First-principles data

formula, symmetry, functional, result
Ba3U4O12, "C2/m, #12", r²SCAN+U, Ba 5p orbital occupancy per atom 5.9; Ba 5p-band center vs. VBM (occupied states) -13.23 eV; U 6d orbital occupancy per atom 1.5; U 6d-band center vs. VBM (occupied states) -4.96 eV; U 5f orbital occupancy per atom 2.7; U 5f-band center vs. VBM (occupied states) -2.06 eV
HfZrCoSi2, "C2/m, #12", DFT (r2SCAN), electronic density of states N(E_F) with SO coupling 0.36 per eV per atom; binding energy per atom relative to free atoms (SOC included) 5.98 eV atom⁻¹
Y2MnS4, "Cmc21, #36", DFT (r2SCAN), C11 158 GPa; C12 43.7 GPa; C13 44.7 GPa; C22 112 GPa; C23 57.1 GPa; C33 124 GPa
FrCm2F8, "C2/m, #12", DFT (r2SCAN), shortest Cm–F bond length 2.28 angstrom; minimum francium–fluorine bond distance d_min 3.04 angstrom
KGd2CuMo4O16, "C2/c, #15", DFT (r2SCAN), minimum molybdenum–oxygen bond distance d_min 1.74 angstrom; minimum copper–oxygen bond distance d_min 2.01 angstrom; minimum gadolinium–oxygen bond distance d_min 2.31 angstrom; minimum potassium–oxygen bond distance d_min 2.69 angstrom
Yb2Si5N8, "Cc, #9", DFT (r2SCAN), enthalpy of formation -1.38 eV atom⁻¹
LaRu2GeC, "Cmcm, #63", DFT (r2SCAN), interband ε_2 at 0.5 eV 52; interband ε_2 at 0.75 eV 30; interband ε_2 at 1 eV 25; interband ε_2 at 1.25 eV 26; interband ε_2 at 1.5 eV 20; interband ε_2 at 2 eV 17
K2TlInBr6, R3, r²SCAN+rVV10 shifted to the HSE06 gap, n_∞ 1.88; electronic contribution to the dielectric constant 3.53; 589 nm refractive index 1.96; long-wavelength birefringence 0.022; birefringence Δn at 589 nm 0.027; reciprocal dispersive power 13